Calculated properties

A Ge_As center (next to 4 Ga) in As5 B1 Ga4 [I4̄] (1 out of 15) was studied in AM05 (remark: doubtful: it includes the strain energy of another functional's geometry), where its substitution energy E_sub equals 1.31 eV.
Within r2SCAN, an Al_Ga center in HfCoNiGa intermetallic [F4̄3m] (1 out of 8) is found to have a substitution energy E_sub of -0.37 eV.
Within vdW-DF3-opt1, a Sc_Ga center in B1 GaN (1 out of 16) is found to have a substitution energy E_sub of -3.97 eV.
Sn substituting for In in Y6RuIn2 [P31m] (1 in 6) was studied in BLYP (remark: doubtful: it includes the strain energy of another functional's geometry), where its substitution energy E_sub equals -0.74 eV.
Within r2SCAN, O substituting for F in Rb2PbZnF6 [Fm-3m] (1 in 24) is found to have a substitution energy E_sub of 3.51 eV.
Within HSE06, a Hf_La center (site 1 of 2) in La4 Mn1 O1 Se6 [P6₃mc] (1 out of 8) (remark: doubtful: it includes the strain energy of another functional's geometry) is found to have a substitution energy E_sub of 3.59 eV.
A Sr_Rb center in rubidium potassium calcium antimonide (RbKCa₂Sb₂) [P4mm] (1 out of 4) was studied in PBEsol (remark: doubtful), where its substitution energy E_sub equals 0.33 eV.
A Cl_O center in calcium magnesium oxide (Ca₆Mg₂O) [Fm3̄m] (1 out of 4) was studied in LDA (remark: doubtful: it includes the strain energy of another functional's geometry), where its substitution energy E_sub equals 2.78 eV.
Within r2SCAN+rVV10, a Pb_Al center in a sheet of aluminum chloride (AlCl₃) (1 out of 8) is found to have a substitution energy E_sub of 3.86 eV.
Within SCAN+rVV10, a Zn_Ni center (site 3 of 4) in CaY₃Ni₈ intermetallic [Cm] (1 out of 24) (remark: doubtful: it includes the strain energy of another functional's geometry) is found to have a substitution energy E_sub of -0.14 eV.
Y substituting for Pu in PuGe3 [P4/mmm] (1 in 8) was studied in MACE-MPA-0 (machine-learned potential), where its substitution energy E_sub equals 0.23 eV.
Within HSE06, Y substituting for Ca (8-fold site) in Ca2Ir2GaSi [P4mm] (1 in 8) is found to have a substitution energy E_sub of -0.51 eV.
A Se_P center (site 2 of 4) in Ga1 In4 P4 Sb1 [Cm] (1 out of 12) was studied in HSE06, where its substitution energy E_sub equals 0.31 eV.
Within r2SCAN+SOC, a Bi_Nb center (7-fold site) in niobium selenide (Nb₅Se₄) [I4/m] (1 out of 15) (remark: doubtful: it includes the strain energy of another functional's geometry) is found to have a substitution energy E_sub of 3.93 eV.
Within rev-vdW-DF2, a Bi_Te center in Mo2 Re1 S5 Te1 [Cm] (1 out of 4) (remark: doubtful: it includes the strain energy of another functional's geometry) is found to have a substitution energy E_sub of 0.03 eV.
A P_S center (site 3 of 3) in Mo1 S3 Te5 W3 [P1] (1 out of 6) was studied in r2SCAN+rVV10+SOC (remark: doubtful: it includes the strain energy of another functional's geometry), where its substitution energy E_sub equals 1.37 eV.
A S_Se center (site 1 of 3) in Ge3 La8 Se5 [R3̄m] (1 out of 10) was studied in SevenNet-l3i5 (machine-learned potential), where its substitution energy E_sub equals -0.25 eV.
Within HSE06, substitutional vanadium on the Al site in cobalt aluminum silicide (Co₂AlSi₂) [P3̄m1] (1 out of 6) is found to have a substitution energy E_sub of 0.51 eV.
A Sn_In center (next to 4 Ga and 8 In) in In₆GaBi intermetallic [P4/mmm] (1 out of 24) was studied in HSE06 (remark: doubtful: the k-mesh, or the interpolation on it, may be too coarse), where its substitution energy E_sub equals 0.44 eV.
Within r2SCAN, a Ca_Sr center in strontium iridium germanide (SrIrGe₂) [C2/c] (1 out of 8) is found to have a substitution energy E_sub of 0.07 eV.
A Bi_Sb center (9-fold site) in Sb3 Si1 Ti2 [P4̄m2] (1 out of 12) was studied in HSE06 (remark: doubtful: it includes the strain energy of another functional's geometry), where its substitution energy E_sub equals 0.54 eV.
Within PBEsol, S substituting for O (2-fold site) in ZnWO4 [P2/c] (1 in 16) is found to have a substitution energy E_sub of 3.38 eV.
A Fe_Ni center in nickel cobalt sulfide (NiCo₂S₄) [I4₁/amd] (1 out of 4) was studied in PET-OMat-S (machine-learned potential), where its substitution energy E_sub equals 0.36 eV.
Within r2SCAN, Nb substituting for Pt in fluorite-type PtSn2 [Fm-3m] (1 in 8) (remark: doubtful) is found to have a substitution energy E_sub of 2.44 eV.